Calculated properties

Calculations on the (010) surface of Ni7Al3 (C2/m) (5.4 Å film) with r2SCAN+rVV10 yield a WF of 4.81 eV.

With PBEsol+SOC, we obtain for a (10$\bar{1}$0)-oriented surface of Ni2 W1 (P6/mmm, no. 191) (t$_{film}$ = 7.0 Å) a WF of 4.98 eV.

With HSE, we obtain for a (110)-oriented surface of Pd3 Sc2 Y1 (P4/mmm, no. 123) (t$_{film}$ = 9.4 Å) a WF of 3.32 eV.

With r2SCAN+SOC, we obtain for a (110)-oriented surface of In1 Pd1 Pt1 Sc1 (F$\bar{4}$3m, no. 216) (t$_{film}$ = 9.2 Å) a WF of 4.11 eV.

With mBEEF, we obtain for the (11-20) surface of SrNiSi2 (R3m) (9.7 Å film) a WF of 3.40 eV.

Calculations on the (11-20) surface of SrNiCu2 (R3m) (4.1 Å film) with MS1 yield a WF of 3.62 eV.

Calculations on the (100) surface of LuZnSn2 (P4/nmm) (8.5 Å film) with GGA-PBEsol yield a WF of 3.97 eV.

With GGA-PBEsol, we obtain for the (100) surface of AuSb (Pnma) (12.3 Å film) a WF of 4.40 eV.

With PBEsol+SOC, we obtain for a (001) film of Ge1 Mg1 Ta1 (with a thickness of about 14 Å, orientation given in the ordered crystal's own axes) a WF of 3.96 eV.

Calculations on a (001)-oriented surface of ordered RhAs$_{0.5}$Sb$_{0.5}$ (P2$_1$/c, no. 14) (t$_{film}$ = 14.4 Å) with GGA-PBEsol yield a WF of 4.76 eV.

With r²SCAN, we obtain for a (110)-oriented surface of Ni2 Pt2 W1 (C2/m, no. 12) (t$_{film}$ = 9.5 Å) a WF of 5.03 eV.

Calculations on a (100) film of Ag1 Au1 Sc1 (~9 Å thick, outermost Ag replaced by Cu) with HISS+SOC yield a WF of 3.87 eV.

Calculations on As substituting for Se in a sheet of GeSSe (5.56% As) with r²SCAN (remark: doubtful) yield a WF of 3.93 eV.

Calculations on a (100)-oriented surface of Au4 In1 Sb2 Sn1 (I4/mmm, no. 139) (t$_{film}$ = 5.6 Å) with GGA-PBEsol yield a WF of 4.46 eV.

With r²SCAN, we obtain for a (10$\bar{1}$0)-oriented surface of Ag1 Au1 (P$\bar{3}$m1, no. 164) (t$_{film}$ = 9.9 Å) (remark: doubtful: the cells may differ in a second way, such as a distortion that only some of them made, so their differences needn't come from the stated change) a WF of 4.76 eV.

With HSE, we obtain for a (100) film of As1 La1 Pd1 Rh1 Sb1 (~9 Å thick, indexed on the ordered crystal's axes, outermost Rh replaced by Ir) a WF of 4.22 eV.

With rev-vdW-DF2, we obtain for the (100) surface of Nb2In5 (P4/mbm) (10.0 Å film) a WF of 4.40 eV.

Calculations on a (100)-oriented surface of Pt1 Ta5 (C2/m, no. 12) (t$_{film}$ = 19.3 Å) with r2SCAN+SOC yield a WF of 4.15 eV.

Calculations on a (0001)-oriented surface of GaP (gallium monophosphide) (R$\bar{3}$m, no. 166) (t$_{film}$ = 12.7 Å) with r2SCAN+D3(BJ) yield a WF of 4.61 eV. In the lab, GaP (F-43m) shows a work function of 4.8 eV.

Calculations on a (11$\bar{2}$0)-oriented surface of Pt2 Rh1 Ru3 (P3m1, no. 156) (t$_{film}$ = 8.1 Å) with DFT-LDA yield a WF of 5.17 eV.

Calculations on the (100) surface of In2BP3 (I-4m2) (7.5 Å film) with GGA-PBEsol yield a WF of 4.68 eV.

With r²SCAN, we obtain for a (10-10) film of WTi2O6 (about 13 Å thick (on the ordered crystal's own axes), with V for the outermost Ti) a WF of 3.25 eV.

With HSE, we obtain for a (110)-oriented surface of Mn4 Ti1 V5 (P4/mmm, no. 123) (t$_{film}$ = 8.1 Å) a WF of 4.74 eV.

Calculations on the (100) surface of ScNiAlN (P4/nmm) (5.0 Å film) with r²SCAN yield a WF of 3.70 eV.